DFT results

1. F diffusion along the Cu(111)/N-terminated TiN(111) coincidence interface, 4:3 supercell match, relative rotation 30°, with the strain (-2.4% and -2.4%) applied to TiN: RPBE (remark: the same calculation in r2SCAN missed its lab check; an idealized interface; some host atoms leave their sites in the lowest form) energy of the F interstitial relative to the lowest-energy F configuration there 1.16 eV